Simulation summary

compound; symmetry; system; theory; remark; result; measured
tetragonal AlVO4; No. 119; -; HSE06 hybrid DFT; -; calculated direct gap Eg,dir 1.811 eV; -
GeSi3; Cmcm; neutral Si-on-Ge antisite, 32-atom cell; DFT (PBEsol); -; "mean outward relaxation of the nearest neighbours around the defect -0.037 Å; displacement d_max of the most displaced host atom 0.038 Å"; -
TaNbC2; P4/mmm; -; DFT (PBEsol); without LO-TO splitting; highest phonon wavenumber at q = 0 (without LO–TO splitting) 623 1/cm; -
ferroelectric LiTaO3; No. 161; -; WC; -; calculated energy band gap 3.64 eV; band gap 4.7 eV
tetragonal Au8Pb3Ge; No. 115; -; SevenNet-l3i5 (machine-learned potential); -; largest normal-mode wavenumber at the simulation cell's Brillouin-zone center 164.4 1/cm; -
hexagonal Mg7Li; No. 187; substitutional Pb on the Mg site (Pb_Mg) (site 2 of 3), 1 out of 21; r²SCAN+rVV10; doubtful: it includes the strain energy of another functional's geometry; ΔE_sub -0.40 eV; -
trigonal In2GaN3; No. 156; neutral vacant N site (Va_N) (site 2 of 6), simulation box of 36 atoms; AM05; -; "calculated maximum gap around the Fermi energy 0.745 eV; calculated occupied-unoccupied gap 0.000 eV"; -
cubic AuAgIn; No. 216; -; DFT (PBEsol); without LO-TO splitting; highest phonon wavenumber at q = 0 (without LO–TO splitting) 143 1/cm; -
trigonal Ti3CN2; No. 164; substitutional Hf on the Ti site (Hf_Ti) (next to 3 C and 3 N), x_Hf = 16.7%; revTPSS; -; density of states N(E) averaged over approximately EF ± 0.4 eV 0.356 states/eV per atom; -
monoclinic PtNiGeSi; No. 11; -; DFT (PBEsol); doubtful: it includes the strain energy of another functional's geometry; E_f -0.54 eV per atom; -
orthorhombic Si9C(100) surface; No. 44; t_film = 7.3 Å; DFT (PBEsol); -; work function 4.88 eV; -
monoclinic ReGe2(100) surface; No. 12; t_film = 8.0 Å; DFT-LDA; -; work function 4.92 eV; -
tetragonal PtPd2NiSi4; No. 99; -2.4% biaxial strain in the (001) plane; DFT (PBE); -; density of states N(E) averaged over approximately EF ± 0.4 eV 0.272 states/eV per atom; -
orthorhombic TiTaAl4(010) surface; No. 38; t_film = 5.8 Å; PET-OMat-S (machine-learned potential); -; specific surface energy 1.76 J/m²; -
hexagonal AlHfN2F(11-20) surface; No. 187; t_film = 8.3 Å; PBE0@PBE; -; CBM depth below vacuum 2.72 eV; -
δ-TiH2; Fm-3m; (111) surface, 12.8 Å film; r2SCAN meta-GGA; -; work function 4.07 eV; -